Simulation summary

We ran DFT (PBEsol) on AgNi2Al (F-43m) (12 GPa) and found that its D(E) averaged from about 0.2 eV below to about 0.2 eV above EF is 0.528 states/eV per atom and its mean magnitude of the group velocity on the Fermi surface is 5.985 10⁵ m/s.
We ran DFT-LDA on MgNi2Zn (Fm-3m) (on the lattice of MgNi2Sn) and found that its D(E) averaged from about 0.2 eV below to about 0.2 eV above EF is 0.631 states/eV per atom, its mean magnitude of the group velocity on the Fermi surface is 4.441 10⁵ m/s, its single-crystal elastic constant C11 is 56.27 GPa, its single-crystal elastic constant C12 is 64.56 GPa, its single-crystal elastic constant C44 is 55.94 GPa and its largest local magnetic moment (spin contribution) is 0.000 μB.
We ran revTPSS on WTiO4 (I-4m2) (20 GPa) and found that its D(E) averaged from about 0.2 eV below to about 0.2 eV above EF is 0.236 states/eV per atom.
We ran LDA (VWN) on Hf3C2 (P63/mmc) (1.5 GPa) and found that its D(E) averaged from about 0.2 eV below to about 0.2 eV above EF is 0.264 states/eV per atom.
We ran DFT (r2SCAN) on Nb2AlC MAX phase and found that its D(E) averaged from about 0.2 eV below to about 0.2 eV above EF is 0.370 states/eV per atom.
We ran DFT (PBE) on PtRuNi2Si4 (Pm) (ε_biax = -0.8% in the (001) plane) and found that its D(E) averaged from about 0.2 eV below to about 0.2 eV above EF is 0.287 states/eV per atom, its E_strain is 1.555 meV/atom and its average in-plane stress (σxx + σyy)/2 (tensile > 0) is -2.333 GPa.
We ran AM05 on PtCu4 (R-3m) and found that its D(E) averaged from about 0.2 eV below to about 0.2 eV above EF is 0.339 states/eV per atom.
When Co4SnP (P-6m2) is calculated with RPBE, the D(E) averaged from about 0.2 eV below to about 0.2 eV above EF is 1.041 states/eV per atom, the spin polarisation near the Fermi level is -19.00 % and the largest local magnetic moment (spin contribution) is 0.727 μB.
When InAgO (P4/mmm) (on the lattice of InNaO) is calculated with WC, the D(E) averaged from about 0.2 eV below to about 0.2 eV above EF is 0.256 states/eV per atom and the mean magnitude of the group velocity on the Fermi surface is 5.262 10⁵ m/s.
We ran DFT (r2SCAN) on MgCu2 (Fd-3m) (10 GPa) and found that its D(E) averaged from about 0.2 eV below to about 0.2 eV above EF is 0.395 states/eV per atom.
When NiCoO2 (R-3m) is calculated with DFT (r2SCAN) (remark: doubtful), the D(E) averaged from about 0.2 eV below to about 0.2 eV above EF is 0.204 states/eV per atom.
When LaPd2P2 (I4/mmm) is calculated with WC, the D(E) averaged from about 0.2 eV below to about 0.2 eV above EF is 0.302 states/eV per atom.
We ran DFT (PBEsol) on VNF (Cmmm) (constrained to the NbNF lattice) and found that its D(E) averaged from about 0.2 eV below to about 0.2 eV above EF is 0.553 states/eV per atom and its spin polarisation near the Fermi level is 99.97 %.
When PtNiGe2 (Pmn21) (-3% uniaxial deformation along [010], cell otherwise fixed) is calculated with DFT (PBE), the D(E) averaged from about 0.2 eV below to about 0.2 eV above EF is 0.328 states/eV per atom.
When Ga2BiBr (P-6m2) is calculated with rev-vdW-DF2, the D(E) averaged from about 0.2 eV below to about 0.2 eV above EF is 0.260 states/eV per atom.
When a nanosheet of zirconium ditelluride (in-plane εxx = εyy = +1.5%) is calculated with DFT (r2SCAN), the D(E) averaged from about 0.2 eV below to about 0.2 eV above EF is 0.159 states/eV per atom.
We ran WC on CaBi2Pb (P4/mmm) and found that its D(E) averaged from about 0.2 eV below to about 0.2 eV above EF is 0.595 states/eV per atom.
We ran DFT (PBE) on hcp technetium (10 GPa) and found that its D(E) averaged from about 0.2 eV below to about 0.2 eV above EF is 1.008 states/eV per atom and its mean magnitude of the group velocity on the Fermi surface is 5.361 10⁵ m/s.
When HfCr2N3 (I4/mmm) is calculated with WC, the D(E) averaged from about 0.2 eV below to about 0.2 eV above EF is 0.436 states/eV per atom, the spin polarisation near the Fermi level is 34.37 % and the largest local magnetic moment (spin contribution) is 2.428 μB.
We ran DFT (PBEsol) on PdNi3Ge4 (Pm) (under uniaxial strain of -2.25% in the [001] direction) and found that its D(E) averaged from about 0.2 eV below to about 0.2 eV above EF is 0.279 states/eV per atom, its E_strain is 2.911 meV/atom and its tension-positive uniaxial stress is -2.808 GPa.
When rutile-type palladium(II) fluoride is calculated with DFT (PBE), the D(E) averaged from about 0.2 eV below to about 0.2 eV above EF is 0.767 states/eV per atom.
When platinum monobismuthide (P63/mmc) (constrained to the PtSb lattice) is calculated with DFT (PBE), the D(E) averaged from about 0.2 eV below to about 0.2 eV above EF is 0.442 states/eV per atom and the mean magnitude of the group velocity on the Fermi surface is 8.867 10⁵ m/s.
When TiS2 (P-3m1) (+2.25% uniaxial strain along [11-20], other dimensions held) is calculated with GFN1-xTB (tight binding) (remark: doubtful: it relaxed to a cell whose proportions differ from the given one's by over 8%), the D(E) averaged from about 0.2 eV below to about 0.2 eV above EF is 0.378 states/eV per atom, the mean magnitude of the group velocity on the Fermi surface is 0.980 10⁵ m/s, the E_strain is 3.461 meV/atom and the tension-positive uniaxial stress is 2.450 GPa.
When CoNiGeSi (P21/m) is calculated with DFT (PBEsol), the D(E) averaged from about 0.2 eV below to about 0.2 eV above EF is 0.367 states/eV per atom.
When Pd2RuIrGe2 (P-6m2) is calculated with DFT (PBEsol), the D(E) averaged from about 0.2 eV below to about 0.2 eV above EF is 0.732 states/eV per atom.
When a sheet of TiSnTaTe6 is calculated with DFT (r2SCAN), the D(E) averaged from about 0.2 eV below to about 0.2 eV above EF is 0.327 states/eV per atom.
When CsKCa2P2 (Pmmm) is calculated with PW91, the D(E) averaged from about 0.2 eV below to about 0.2 eV above EF is 0.310 states/eV per atom.
When RuCoNi (I4mm) is calculated with WC, the D(E) averaged from about 0.2 eV below to about 0.2 eV above EF is 1.428 states/eV per atom, the mean magnitude of the group velocity on the Fermi surface is 2.973 10⁵ m/s, the spin polarisation near the Fermi level is -3.85 % and the largest local magnetic moment (spin contribution) is 0.851 μB.
We ran DFT (PBE) on Pt3Al (Pm-3m) (+3% uniaxial strain along [110]) and found that its D(E) averaged from about 0.2 eV below to about 0.2 eV above EF is 0.713 states/eV per atom, its mean magnitude of the group velocity on the Fermi surface is 3.710 10⁵ m/s, its E_strain is 8.867 meV/atom and its tension-positive uniaxial stress is 5.742 GPa.
When V4CN3 (Pm-3m) is calculated with DFT-LDA, the D(E) averaged from about 0.2 eV below to about 0.2 eV above EF is 0.772 states/eV per atom.
We ran DFT (r2SCAN) on HfTa2C2Si (P3m1) and found that its D(E) averaged from about 0.2 eV below to about 0.2 eV above EF is 0.381 states/eV per atom.
When Cd4SnSeTe4 (P4mm) (constrained to the Pb4SnSeTe4 lattice) is calculated with DFT-LDA (remark: doubtful), the D(E) averaged from about 0.2 eV below to about 0.2 eV above EF is 0.482 states/eV per atom.